{"compound": "transfer of one hydrogen atom from NH₃* to the surface, leaving NH₂*, on Ru(0001) initially covered with 1.9 Cp rings/nm²", "system": "surface cell area 1.59 nm²", "method": "optB88-vdW//rev-vdW-DF2", "remark": "the same calculation in rev-vdW-DF2 missed its lab check on clean surfaces' barriers", "E_TS − E_IS, with the adsorbed reactant as initial state [eV]": 1.12, "activation energy of the reverse reaction from the separately adsorbed products [eV]": 1.46}
{"compound": "splitting of chemisorbed AlH(CH₃)Br into adsorbed Al(CH₃)Br and a hydrogen adatom on Al-terminated Al₃Ta(110)", "method": "r2SCAN+rVV10//rev-vdW-DF2", "remark": "the same calculation in rev-vdW-DF2 missed its lab check; the top lies below the separated reactants or products", "E_TS − E_IS, with the adsorbed reactant as initial state [eV]": 0.51, "E_TS − E(gas-phase reactant) [eV]": -1.75}
{"compound": "CH₃CCHCCH₃(ads) → CH₃CCHCCH₂(ads) + H(ads) on IrAl(110) with mixed Al/Ir termination", "method": "r2SCAN+rVV10//rev-vdW-DF2", "remark": "the same calculation in rev-vdW-DF2 missed its lab check", "E_TS − E_IS, with the adsorbed reactant as initial state [eV]": 1.17}
{"compound": "H-transfer step from adsorbed CH₂CO to the Ni(111) surface, CH₂CO* → CHCO* + H*", "method": "r2SCAN+rVV10//rev-vdW-DF2", "remark": "the same calculation in rev-vdW-DF2 missed its lab check", "E_TS − E_IS, with the adsorbed reactant as initial state [eV]": 0.49, "E_TS − E(gas-phase reactant) [eV]": -1.16}
{"compound": "the reaction TaF4* → TaF3* + F* on N-terminated ε-TaN(10-11)", "method": "optB88-vdW//rev-vdW-DF2", "remark": "the same calculation in rev-vdW-DF2 missed its lab check", "E_TS − E_IS, with the adsorbed reactant as initial state [eV]": 0.46}
{"compound": "H-transfer step from adsorbed MoO(OH)Cl₂ to the Mo(110) surface, MoO(OH)Cl₂* → MoO₂Cl₂* + H*", "method": "r2SCAN+rVV10//rev-vdW-DF2", "remark": "the same calculation in rev-vdW-DF2 missed its lab check", "E_TS − E_IS, with the adsorbed reactant as initial state [eV]": 0.56}
{"compound": "the reaction Mo(NH)(CO)* → Mo(NH)* + CO* on Mo/N-terminated β-Mo2N(001)", "method": "RPBE//rev-vdW-DF2", "remark": "an earlier saddle may be higher", "E_TS − E_IS, with the adsorbed reactant as initial state [eV]": 0.62}
{"compound": "elementary step acacH* → acac* + H* on the (211) surface of rhodium", "system": "Hacac: acetylacetone (enol), acac: acetylacetonate", "method": "RPBE//rev-vdW-DF2", "E_TS − E_IS, with the adsorbed reactant as initial state [eV]": 0.92, "E_TS − E(gas-phase reactant) [eV]": 0.43}
{"compound": "elementary step cyclo[CH(SiH₃)CHCHCHCH]_ads → Cp_ads + SiH₃_ads at the cobalt/silicon-terminated CoSi₂(110) surface", "method": "r2SCAN+rVV10//rev-vdW-DF2", "remark": "the same calculation in rev-vdW-DF2 missed its lab check; it probably has a faster way to split", "E_TS − E_IS, with the adsorbed reactant as initial state [eV]": 1.97, "E_TS − E(gas-phase reactant) [eV]": 0.27}
{"compound": "COH dissociation into OH and atomic C on the Al-terminated (001) surface of θ-CuAl₂", "method": "optB88-vdW//rev-vdW-DF2", "remark": "the same calculation in rev-vdW-DF2 missed its lab check", "E_TS − E_IS, with the adsorbed reactant as initial state [eV]": 0.31}
{"compound": "H-transfer step from adsorbed CHC to the Cu(111) surface, CHC* → C2* + H*", "method": "r2SCAN+rVV10//rev-vdW-DF2", "remark": "the same calculation in rev-vdW-DF2 missed its lab check", "E_TS − E_IS, with the adsorbed reactant as initial state [eV]": 1.40}
{"compound": "cyclo[C(CHCH₃)CCHCHCH]* + * → cyclo[C(CCH₃)CCHCHCH]* + H* on NiSi(111) (Ni/Si-terminated)", "method": "r2SCAN+rVV10//rev-vdW-DF2", "remark": "the same calculation in rev-vdW-DF2 missed its lab check", "E_TS − E_IS, with the adsorbed reactant as initial state [eV]": 1.26}
{"compound": "CHOH* → CH* + OH* on Si-terminated NbSi₂(10-12)", "method": "optB88-vdW//rev-vdW-DF2", "remark": "the same calculation in rev-vdW-DF2 missed its lab check; the surface itself rearranges", "E_TS − E_IS, with the adsorbed reactant as initial state [eV]": 0.58}
{"compound": "the reaction Ni(CH2CHCH)(Cp)* → Ni(Cp)* + CH2CHCH* on Ni-terminated δ-Ni2Si(100) (axes b < a < c)", "method": "rev-vdW-DF2", "remark": "this method missed its lab check", "E_TS − E_IS, with the adsorbed reactant as initial state [eV]": 0.38}
{"compound": "reaction Ru(Me-amd)* → Ru(CH3NC(CH3)NCH2)* + H* on Ru/Si-terminated CsCl-type RuSi(110)", "system": "Me-amd: N,N'-dimethylacetamidinate", "method": "optB88-vdW//rev-vdW-DF2", "remark": "the same calculation in rev-vdW-DF2 missed its lab check", "E_TS − E_IS, with the adsorbed reactant as initial state [eV]": 0.97}
{"compound": "decomposition of adsorbed Al(CH₃CH(CH₃)O)I2 to surface-bound Al(CH₃CH(CH₃)O)I and one I adatom on the Al-terminated (110) surface of Al₃Ti", "method": "r2SCAN+rVV10//rev-vdW-DF2", "remark": "the same calculation in rev-vdW-DF2 missed its lab check; the top lies below the separated reactants or products", "E_TS − E_IS, with the adsorbed reactant as initial state [eV]": 0.14, "E_TS − E(gas-phase reactant) [eV]": -2.91}
{"compound": "surface reaction SiHCH₂CHCH₂* → SiCH₂CHCH₂* + H* on the Si-terminated PtSi(011) surface (axes b < a < c)", "method": "RPBE//rev-vdW-DF2", "E_TS − E_IS, with the adsorbed reactant as initial state [eV]": 0.63}
{"compound": "elementary step H₂* → 2H* on Ir(111) in the presence of 1.9 CH₂CHCH₂* per nm²", "system": "surface cell area 1.03 nm²", "method": "rev-vdW-DF2", "remark": "this method missed its lab check on clean surfaces' barriers; the saddle is mainly another motion than the bond's breaking", "E_TS − E_IS, with the adsorbed reactant as initial state [eV]": 0.14, "activation energy of the reverse reaction from the separately adsorbed products [eV]": 0.95, "E_TS − E(gas-phase reactant) [eV]": 0.06}
{"compound": "SiF₂I* → SiFI* + F* on the Si-terminated (10-11) surface of hexagonal MoSi₂", "method": "r2SCAN+rVV10//rev-vdW-DF2", "remark": "the same calculation in rev-vdW-DF2 missed its lab check", "E_TS − E_IS, with the adsorbed reactant as initial state [eV]": 0.28}
{"compound": "the reaction C2H2* → 2 CH* on Si-terminated Mo3Si(110)", "method": "rev-vdW-DF2", "remark": "this method missed its lab check", "E_TS − E_IS, with the adsorbed reactant as initial state [eV]": 0.96, "E_TS − E(gas-phase reactant) [eV]": -1.34}
{"compound": "the reaction C2* → 2 C* on Si-terminated TaSi2(10-12)", "method": "r2SCAN+rVV10//rev-vdW-DF2", "remark": "the same calculation in rev-vdW-DF2 missed its lab check; the saddle has no imaginary mode on a rigid slab", "E_TS − E_IS, with the adsorbed reactant as initial state [eV]": 1.25}
{"compound": "the reaction CoF* → Co* + F* on Co/Si-terminated CoSi(100)", "method": "optB88-vdW//rev-vdW-DF2", "remark": "the same calculation in rev-vdW-DF2 missed its lab check; the saddle has no imaginary mode on a rigid slab", "E_TS − E_IS, with the adsorbed reactant as initial state [eV]": 0.41}
{"compound": "SiCl₄(ads) → SiCl₃(ads) + Cl(ads) on C54-TiSi₂(131) (Si/Ti termination, a < b < c)", "method": "rev-vdW-DF2", "remark": "this method missed its lab check", "E_TS − E_IS, with the adsorbed reactant as initial state [eV]": 0.11, "E_TS − E(gas-phase reactant) [eV]": -0.69}
{"compound": "CH₃NCCH(ads) → CH₂NCCH(ads) + H(ads) on CoAl(110) with mixed Al/Co termination", "method": "optB88-vdW//rev-vdW-DF2", "remark": "the same calculation in rev-vdW-DF2 missed its lab check", "E_TS − E_IS, with the adsorbed reactant as initial state [eV]": 0.77}